First-principles data

Q: What does r2SCAN+rVV10 give for atomic Cl adsorbed on hydroxylated wurtzite ZnO(10-10), with 3.0 terminal OH, 3.0 bridging OH and 3.0 H2O per nm² (at an adsorbate coverage of 0.75 per square nanometre)?
A: The shortest bond from adsorbate Cl to surface Zn is 2.68 Å and the shortest hydrogen bond (O-H···Cl, from the surface's H to the acceptor) is 2.12 Å.